Calculated properties

Cu3GaTe4 (space group Pmn21); r²SCAN+rVV10 (remark: with most of the surface rearranged); elongation of the equilibrium shape 1.02; flatness of the equilibrium shape 1.06; share of the equilibrium shape on its main form of face 18 %; mean surface energy of the equilibrium shape 0.518 J/m²; formation energy of a 5 nm particle -0.076 eV per atom; sphericity of the equilibrium shape 0.96